Simulation summary

compound  symmetry  functional  rigidity modulus [GPa]  modulus of elasticity in tension [GPa]
CsN3O10Ti  P21, monoclinic  r²SCAN+rVV10  6  17
Cu10Si3  P-43m, cubic  r²SCAN  66  173
Ir3La2Ni  R-3m, rhombohedral  r²SCAN  55  149
Sc4SiBiTe2  R-3m  r²SCAN  42  104